DFT results

Compound	Symmetry	Method	Result
triclinic MgAg4Au2	P1, #1	r²SCAN	mean Bader charge (Mg) 1.60 e; mean Bader charge (Ag) -0.12 e; mean Bader charge (Au) -0.55 e
orthorhombic CuNiAsS2	Cmc21, #36	r²SCAN	mean Bader charge (Cu) 0.59 e; mean Bader charge (Ni) 0.42 e; mean Bader charge (As) 0.29 e; mean Bader charge (S) -0.65 e
orthorhombic YTaIr	Imma, #74	r²SCAN	mean Bader charge (Y) 1.59 e; mean Bader charge (Ta) 0.41 e; mean Bader charge (Ir) -2.00 e
Ni2RhPtSi2	P4mm	r²SCAN	mean Bader charge (Ni) -0.23 e; mean Bader charge (Rh) -0.42 e; mean Bader charge (Pt) -0.87 e; mean Bader charge (Si) 0.88 e
orthorhombic V3Rh2Pt3	Immm, #71	r²SCAN	mean Bader charge (V) 1.24 e; mean Bader charge (Rh) -0.39 e; mean Bader charge (Pt) -0.98 e
cubic TaNbVW	F-43m, #216	r²SCAN	mean Bader charge (Ta) 0.27 e; mean Bader charge (Nb) 0.51 e; mean Bader charge (V) 0.51 e; mean Bader charge (W) -1.30 e
Ba2NiFe10Sn2O22	P-3m1	r2SCAN+U	mean Bader charge (Ba) 1.63 e; mean Bader charge (Ni) 1.33 e; mean Bader charge (Fe) 1.88 e; mean Bader charge (Sn) 2.57 e; mean Bader charge (O) -1.30 e
Ba3CaSb2	Immm	r2SCAN+rVV10	mean Bader charge (Ba) 1.02 e; mean Bader charge (Ca) 0.92 e; mean Bader charge (Sb) -1.99 e